CuC2N2Se2 in P-1 was studied in PBEsol+DMFT, where its largest local d moment surviving at long times in the paramagnet equals 0.051 μ_B, its maximum short-time (τ = 0) d-shell moment equals 0.402 μ_B and its m*/m_band equals 1.012. hexagonal Mn3Ge in P63/mmc was studied in PET-OMat-S (machine-learned potential) (remark: without LO-TO splitting), where its maximum zone-center phonon frequency (no LO-TO splitting) equals 296 1/cm. BaCaNiSbO6 in F-43m was studied in PBEsol+DMFT, where its largest local d moment surviving at long times in the paramagnet equals 0.627 μ_B, its maximum short-time (τ = 0) d-shell moment equals 1.371 μ_B and its m*/m_band equals 2.323. ZrCd2 in Fddd was studied in LDA, where its density of states within about 0.2 eV of the Fermi energy equals 0.784 states/eV per atom. Within optPBE-vdW, CdZnGe2Sb4 in I-4 is found to have a ΔH_f of 0.01 eV atom⁻¹. Experimentally, GaN (P63mc) has a band gap of 3.4 eV (2H). Within WC, gallium mononitride is found to have a theoretical minimum direct band gap of 1.887 eV. When ZrPt3 (P63/mmc) is measured, the formation enthalpy is -552 kJ/mol, or -1.43 eV/atom (298 K). Within vdW-DF2, L12 ZrPt3 in Pm-3m is found to have a ΔH_f of -1.01 eV atom⁻¹. TaW3Mo4 in Pmmm was studied in PET-OMat-S (machine-learned potential), where its lowest zone-center optical phonon frequency (negative if imaginary) equals 98.55 1/cm. ZnCdSe2 in P-4m2 was studied in r²SCAN, where its atomic volume equals 25.7 Å3/atom. SiCN2 in Pmn2_1 (+2% biaxial strain in the (001) plane) was studied in GGA-PBEsol (remark: without LO-TO splitting), where its maximum zone-center phonon frequency (no LO-TO splitting) equals 1138 1/cm. La3ScS4 in Cmmm (on the lattice of La3YS4) was studied in GGA-PBEsol, where its density of states within about 0.2 eV of the Fermi energy equals 0.558 states/eV per atom. Within PET-OMAD-S (machine-learned potential), ScInGa2N4 in R-3m (+2.4% biaxial strain in the (0001) plane) is found to have an atomic volume of 11.0 Å3/atom. As measured, MgAl2O4 (Fd-3m) has an electronic permittivity of 3 (from n squared). As measured, MgAl2O4 (cubic spinel, Fd-3m) has a refractive index of 1.72 (ceramic). Within r²SCAN, MgAl2O4 in Cmcm is found to have a lowest zone-center optical phonon frequency (negative if imaginary) of 117.4 1/cm, an average high-frequency dielectric constant of 3.088 and a static refractive index n(0) averaged over directions of 1.757. vanadium(II) selenide in P6_3/mmc (-1.6% biaxial strain in the (0001) plane) was studied in LDA+SOC (remark: not the ground state), where its magnetization M equals 1.12 μ_B/atom. Ta2RuNiSn2 in I-42d was studied in r²SCAN, where its ΔH_f equals -0.28 eV atom⁻¹. Ga2AlSbAs2 in Cm was studied in GGA-PBEsol, where its atomic volume equals 24.7 Å3/atom. Ge3InGaTe6 in R3m was studied in rVV10, where its ΔH_f equals -0.16 eV atom⁻¹. Mo3WN4 in P-6m2 (+0.8% uniaxial strain along [11-20]) was studied in AM05, where its density of states within about 0.2 eV of the Fermi energy equals 0.523 states/eV per atom. SrSnSe2 in R-3m was studied in r²SCAN (remark: without LO-TO splitting), where its maximum zone-center phonon frequency (no LO-TO splitting) equals 150 1/cm. InGa2Al2Sb5 in Cm was studied in PET-OMat-S (machine-learned potential), where its bulk modulus B_0 equals 43 GPa. Within HSE, MnFeSn2 in Fm-3m is found to have a density of states within about 0.2 eV of the Fermi energy of 0.415 states/eV per atom, a near-E_F spin polarization of -23.50 % and a largest local spin magnetic moment μ_spin of 4.458 μ_B. CsCl-type CoGa was studied in HSE (remark: without LO-TO splitting), where its maximum zone-center phonon frequency (no LO-TO splitting) equals 240 1/cm. Within r²SCAN, alpha′-Ag3In (-1% uniaxial strain along [111]) (remark: doubtful: the k-mesh, or the interpolation on it, may be too coarse) is found to have a lowest zone-center optical phonon frequency (negative if imaginary) of 88.96 1/cm. BaNbNO2 in P4mm was studied in HSE, where its atomic volume equals 14.6 Å3/atom.